| compound | symmetry | case | functional | remark | result |
|---|---|---|---|---|---|
| a-In-Ga-O (cation ratio In:Ga = 1:5) | - | Ga atom (neighbours O at 1.88, 1.93, 2.00 and 2.16 Å; H at 1.55 Å; nearest metal Ga at 2.83 Å; 1.55 Å from the defect) at an O vacancy holding two H (charge +2; as one H on metal and a hydroxyl; the missing O was bonded to 3 Ga; nearest metals Ga at 2.0 Å, Ga at 2.2 Å, Ga at 2.6 Å, Ga at 3.2 Å and Ga at 3.4 Å) | LAK on r²SCAN geometries | such values missed their lab check; a learned potential made the glass | ⁷¹Ga quadrupolar coupling constant C_Q -39.8 MHz; EFG asymmetry parameter η 0.30 |
| bare TiN(100) | - | inhibitor layer of butylamine (bound by BuNH2 → C4H10N* + ½ H2), 1.78 nm² cell | rev-vdW-DF2//r²SCAN+rVV10 | r2SCAN+rVV10 missed its lab check on layers' densities and losses | incremental reaction energy per molecule from 3.9 to 4.5 molecules per nm² -0.67 eV; incremental reaction energy per molecule from 4.5 to 5 molecules per nm² -0.95 eV; incremental reaction energy per molecule from 5 to 5.6 molecules per nm² -0.71 eV |
| monoclinic zirconium oxide | - | C–C complex (C$_{O}$–C$_{O}$), in its lowest form at each charge | DD-r²SCAN | not checked against measurements | lowest eigenvalue of the elastic dipole tensor in charge state +2, with the Fermi level at the VBM (positive for lattice expansion) 1.2 eV; middle eigenvalue of the elastic dipole tensor, charge state +2, E$_F$ at the valence band maximum (positive for lattice expansion) 2.3 eV; P$_1$ in the +2 charge state for E$_F$ = E$_v$ (elastic dipole principal values ordered P$_1$ ≥ P$_2$ ≥ P$_3$, positive for dilatation of the crystal) 9.5 eV |
| amorphous phase of In-Ga-Zn-O with 3:1:2 cation stoichiometry | - | O atom (bonded to 2 In, 1 Ga and 1 Zn at 1.95 to 2.43 Å), defect-free, quenched sample 2 | r2SCAN | such values missed their lab check; a learned potential made the glass | C_Q (e²qQ/h) of ¹⁷O 2.60 MHz; EFG asymmetry parameter η 0.88 |
| gaseous SbMe2(SMe) | - | name: (methanethiolato)dimethylantimony | r²SCAN-D4//ωB97X-D3(BJ) | not checked against measurements | IP_vert 8.11 eV; adiabatic ionization energy (AIE) 7.71 eV; adiabatic electron affinity 0.16 eV; VDE (anion) 0.81 eV |
| gas-phase ion-pair dissociation e⁻ + SnCl$_3$(OCH$_2$CF$_3$) → SnCl$_2$(OCH$_2$CF$_3$)⁺ (rearranged) + Cl⁻ + e⁻ | - | - | PBE0-D3(BJ)//ωB97X-D3(BJ) | not checked against measurements | E$_{th}$ (thermochemical, 0 K) 8.17 eV |
| ZrO$_2$ in the polar orthorhombic Pca2₁ phase with Y on 6.25% of the cation sublattice, layered by filling adjacent cation planes ⊥ b in turn, and charge-compensating vacancies on 1.56% of O sites | - | stress-free, Zr30Y2O63 cell, uniform polarization reversal with the polar and spacer layers swapping roles | HSE06 on r²SCAN+rVV10 geometries | not checked against measurements | polarisation switching barrier 27.5 meV per formula unit |
| Zr5Sn3C | P63/mcm | r2SCAN structure | HSE06 + Boltzmann transport with a constant mean free path | the same calculation in r2SCAN missed its lab check; so anisotropic that a polycrystal's value can lie far from the mean | low-field Hall coefficient R$_0$ for H ∥ a at T = 295 K -1.83 ×10⁻¹⁰ m³/C; ordinary weak-field Hall coefficient at 295 K with the field along the c axis (negative for electron-like carriers) -8.39 ×10⁻¹⁰ m³/C; ordinary ⟨R$_H$⟩ (295 K, B → 0, orientation average) -4.01 ×10⁻¹⁰ m³/C |
| TiPdGe | Pnma | r2SCAN structure, axes b < a < c | HSE06 + Boltzmann transport with a constant mean free path | not checked against measurements; its Fermi surface is small, so slight doping could change this greatly; this method found a gap on its coarse mesh, which may be false | [ρ(B) − ρ(0)]/ρ(0) (orbital, B ⊥ J, mean of three axes, Bλ = 100 T nm) 8.3 %; [ρ(B) − ρ(0)]/ρ(0) (orbital, B ⊥ J, mean of three axes, Bλ = 1000 T nm) 310 %; orbital magnetoresistance with field parallel to current (average of three axes, B times mean free path = 100 T nm) 1.3 %; orbital magnetoresistance with field parallel to current (average of three axes, B times mean free path = 1000 T nm) 18 % |
| clean W(110) surface | - | reaction Ta(NMe2)5 → Ta(NMe2)4* + NMe2* (Ta(NMe2)5 = pentakis(dimethylamido)tantalum) at a full inhibitor layer of butanethiol (bound by BuSH → C4H9* + S* + ½ H2; 2.7 per nm²), less one molecule per cell,, 1.48 nm² cell | r²SCAN+rVV10 | not checked against measurements; from a constrained structure, not a true saddle; the inhibitors move aside, over an unknown barrier | apparent barrier (transition state vs. separated reactants) -0.01 eV; E$_a$ from the adsorbed state 1.23 eV; E$_{TS}$(inhibited) − E$_{TS}$(uninhibited), each at its best site 2.54 eV |
| the gas-phase dissociative ionization e⁻ + Nb(NtBu)Br2 → NbBr2⁺ + NtBu + 2 e⁻ | - | - | PBE0-D3(BJ)//ωB97X-D3(BJ) | not checked against measurements | E$_{th}$ (thermochemical, 0 K) 13.13 eV |
| O interstitial in 1:3:2 (In:Ga:Zn) amorphous In-Ga-Zn oxide | - | at a site where it rests at charge 0 as a peroxide ion, with O bonded to Zn at 1.98 Å, Zn at 2.07 Å, and O bonded to Ga at 1.85 Å, Ga at 2.13 Å, Fermi level at the conduction band minimum, against ½O2 | HISS | a learned potential made the glass; not checked against measurements, and a related check on crystals missed; one site in one model; includes a lasting rearrangement of the glass | E^f (q = -2) -2.29 eV |
| tetragonal (P42/nmc) phase of Hf$_{0.5}$Zr$_{0.5}$O$_2$ doped with Y on 18.8% of cation sites, with 4.69% of the O sites vacant for charge compensation | - | stress-free, one quasi-random Hf13Zr13Y6O61 cell | r²SCAN+rVV10 | the tetragonal cell is distorted, and is tetragonal only on average; nearer to cubic than to tetragonal | ρ 7.703 g/cc; effective polar phonon wavenumber 256 cm^-1 |
| self-trapped holes (a peroxide at charge +2) in amorphous Ga-Zn oxide (Ga:Zn = 2:1) | - | on atoms within a few Å of an O site at the top of the valence band, originally bonded to Ga at 1.82 Å, Zn at 1.90 Å, Zn at 1.93 Å | HSE06 (relaxed in HSE06) | a learned potential made the glass; not checked against measurements, and a related check on crystals missed; one site in one model | effective Hubbard correlation energy U of the defect -0.57 eV |
| oxygen vacancy in TiN(001)/a-HfO$_2$/TiN(001) stack (+5.2 O/nm²) | - | 2.1 Å from the electrode's outer plane at interface 2, at a site bonded to 2 Hf + 1 Ti, 8.6×10¹³ per cm² | PBEsol | one site in one model; includes another atom's leaving its site | number of electrons the electrode gains from the defect, from Bader analysis 0.74 |
| rearranged fluorinated (10$\bar{1}$0)-oriented wurtzite ZnO surface with F, after adsorption of 1.5 × 10¹⁴ HF molecules/cm² | - | removal of one surface atom as ZnF2(g), 1.34 nm² cell | rev-vdW-DF2//r²SCAN+rVV10 | not checked against measurements; a rebuilt layer, which a real surface needn't reach; an upper bound | removal energy at the easiest site found, with any ligands taken from the surface 2.44 eV |